With DFT-LDA, we obtain for Sb (Pm-3m, No. 221) (Pm-3m starting model) a density of states within about 0.4 eV of the Fermi energy of 0.491 states/eV per atom.
With DFT (PBEsol), we obtain for NiCo3Si8 (I4/mmm, No. 139) (biaxially strained by -1% in the (001) plane) a density of states within about 0.4 eV of the Fermi energy of 0.265 states/eV per atom.
Calculations on MoAsI (Pnma, No. 62) (biaxially strained by -1% in the (001) plane) with PBE+D3(BJ) yield a density of states within about 0.4 eV of the Fermi energy of 0.575 states/eV per atom, an energy relative to the unstrained structure of 2.415 meV per atom and a mean in-plane stress (negative in compression) of -1.684 GPa.
With DFT-LDA, we obtain for AlMn7Sc4 (P-3m1, No. 164) a density of states within about 0.4 eV of the Fermi energy of 1.135 states/eV per atom.